With HSE06 on r2SCAN geometries, we obtain for a Zn atom (bonded to 4 O; 3.49 Å from the defect) at an O vacancy (charge +2; the missing O was bonded to 1 Ga and 2 Zn; nearest metals Zn at 1.8 Å, Zn at 1.8 Å, Ga at 2.9 Å, Zn at 3.1 Å and Zn at 3.5 Å) in a-GaZnO (Ga:Zn = 1:5) (remark: such values missed their lab check; a learned potential made the glass) a ⁶⁷Zn quadrupolar coupling constant C_Q of 22.2 MHz.
With r2SCAN with semicore states, we obtain for a Zn atom (bonded to 4 O at 1.90 to 2.14 Å) in a-GaZnO (Ga:Zn = 1:1) (quenched structure 7, no defects) (remark: such values missed their lab check; a learned potential made the glass) a ⁶⁷Zn quadrupolar coupling constant C_Q of -31.5 MHz.
Calculations on a Zn atom (bonded to 4 O; 2.91 Å from the defect) at interstitial H (charge +1; as a hydroxyl; nearest metals In at 2.6 Å, In at 2.7 Å, In at 2.7 Å, Zn at 2.9 Å and Ga at 2.9 Å) in a-In–Ga–Zn–O with cation ratio In:Ga:Zn = 5:1:6 with HSE06 on r2SCAN geometries (remark: such values missed their lab check; a learned potential made the glass; includes a lasting rearrangement of the glass) yield a ⁶⁷Zn quadrupolar coupling constant C_Q of 16.2 MHz.
With HSE06 on r2SCAN geometries, we obtain for a Zn atom (bonded to 4 O and 1 H; to 4 O without the defect; 1.71 Å from the defect) at an O vacancy with one H 2.1 Å away (charge -1; as H on metal; the missing O was bonded to 2 In and 2 Zn; the metals nearest to the vacant site are Zn at 1.7 Å, In at 2.0 Å, Zn at 2.3 Å, In at 2.6 Å and Zn at 2.6 Å) in amorphous In-Zn oxide (In:Zn = 1:3) (remark: such values missed their lab check; a learned potential made the glass; it may ionize in a larger cell; metals trap two of the electrons, and in HSE06 such forms are almost never as stable as charge +1) a ⁶⁷Zn quadrupolar coupling constant C_Q of 26.3 MHz.
Calculations on a Zn atom (bonded to 4 O; 2.84 Å from the defect) at an O vacancy holding one H (charge -1; as H on metal; the missing O was bonded to 1 In and 2 Zn; nearest metals Zn at 1.7 Å, Zn at 1.9 Å, In at 2.1 Å, Zn at 3.3 Å and Zn at 3.5 Å) in a-InZnO (In:Zn = 1:1) with r2SCAN (remark: such values missed their lab check; a learned potential made the glass; it may ionize in a larger cell; metals trap two of the electrons, and in HSE06 such forms are almost never as stable as charge +1) yield a ⁶⁷Zn quadrupolar coupling constant C_Q of 16.4 MHz and an asymmetry ηQ of the quadrupole coupling tensor of 0.34.
Calculations on a Zn atom (bonded to 4 O; to 5 O without the defect; 3.02 Å from the defect) at interstitial H (charge -1; as a hydroxyl; nearest metals Zn at 2.4 Å, Zn at 2.5 Å, In at 2.9 Å, Zn at 3.0 Å and In at 3.1 Å) in a-InZnO (In:Zn = 1:2) with HSE06 on r2SCAN geometries (remark: such values missed their lab check; a learned potential made the glass; it may ionize in a larger cell; metals trap two of the electrons, and in HSE06 such forms are almost never as stable as charge +1; includes a lasting rearrangement of the glass) yield a ⁶⁷Zn quadrupolar coupling constant C_Q of 28.8 MHz.
Calculations on a Zn atom (bonded to 4 O; 3.74 Å from the defect) at interstitial H (charge +1; as a hydroxyl; nearest metals Ga at 2.4 Å, Ga at 2.5 Å, Zn at 2.8 Å, In at 3.4 Å and Zn at 3.5 Å) in amorphous In-Ga-Zn oxide (In:Ga:Zn = 1:3:6) with LAK on r2SCAN geometries (remark: such values missed their lab check; a learned potential made the glass) yield a ⁶⁷Zn quadrupolar coupling constant C_Q of -19.1 MHz.
Calculations on a Zn atom (bonded to 4 O at 1.97 to 2.02 Å) in a-In–Ga–Zn–O with cation ratio In:Ga:Zn = 2:1:3 (quenched structure 5, no defects) with r2SCAN with semicore states (remark: such values missed their lab check; a learned potential made the glass; the sign means little, as η is near 1) yield a ⁶⁷Zn quadrupolar coupling constant C_Q of -13.1 MHz.
With LAK on r2SCAN geometries, we obtain for a Zn atom (bonded to 3 O and 1 H; to 4 O without the defect; 1.73 Å from the defect) at an O vacancy with one H 4.0 Å away (charge -1; as H on metal; the missing O was bonded to 1 Ga and 2 Zn; the metals nearest to the vacant site are Zn at 1.4 Å, Zn at 1.7 Å, Ga at 2.1 Å, Ga at 3.1 Å and Zn at 3.2 Å) in amorphous Ga-Zn oxide (Ga:Zn = 1:2) (remark: such values missed their lab check; a learned potential made the glass; metals trap two of the electrons, and in HSE06 such forms are almost never as stable as charge +1) a ⁶⁷Zn quadrupolar coupling constant C_Q of -10.1 MHz.
With HSE06 on r2SCAN geometries, we obtain for a Zn atom (bonded to 4 O; 3.95 Å from the defect) at an O vacancy with one H 4.3 Å away (charge +1; as H on metal; the missing O was bonded to 2 In and 1 Ga; the metals nearest to the vacant site are Ga at 1.9 Å, In at 2.4 Å, In at 2.9 Å, Zn at 3.3 Å and Zn at 4.0 Å) in low-density amorphous structure of InGaZnO4 at 4.75 grams per cubic centimetre (remark: such values missed their lab check; a learned potential made the glass) a ⁶⁷Zn quadrupolar coupling constant C_Q of 18.4 MHz.
Calculations on a Zn atom (bonded to 5 O; 3.08 Å from the defect) at an O vacancy holding one H (charge -1; as H on metal; the missing O was bonded to 4 In; nearest metals In at 2.0 Å, In at 2.2 Å, In at 2.3 Å, In at 2.6 Å and Zn at 3.5 Å) in a-InZnO (In:Zn = 2:1) with HSE06 on r2SCAN geometries (remark: such values missed their lab check; a learned potential made the glass; it may ionize in a larger cell; metals trap two of the electrons, and in HSE06 such forms are almost never as stable as charge +1) yield a ⁶⁷Zn quadrupolar coupling constant C_Q of 23.0 MHz.
With HSE06 on r2SCAN geometries, we obtain for a Zn atom (bonded to 3 O; to 4 O without the defect; 3.87 Å from the defect) at an O vacancy (charge +2; the missing O was bonded to 1 In and 3 Zn; nearest metals Zn at 2.0 Å, Zn at 2.2 Å, Zn at 2.5 Å, In at 2.6 Å and In at 3.3 Å) in a-InZnO (In:Zn = 1:5) (remark: such values missed their lab check; a learned potential made the glass) a ⁶⁷Zn quadrupolar coupling constant C_Q of 56.2 MHz.